Calculated properties

[r2SCAN] hexagonal WC, +1.6% uniaxial deformation along [0001]: average lateral strain = -0.273 %
[HSE06] BaZnO2 [P3121, trigonal], -2% uniaxial deformation along [1-100]: average lateral strain = 0.692 %
[r2SCAN] MgIn2SnO6 [R3, rhombohedral], -0.5% uniaxial deformation along [1-100]: average lateral strain = 0.163 %
[HSE06] ilmenite-type ZnSnO3, +3.6% uniaxial deformation along [0001]: average lateral strain = -0.663 %